Simulation summary

Sn4SSe2Te (Pm, #6) by LDA => hole mass (harmonic mean over directions) 0.253 m_e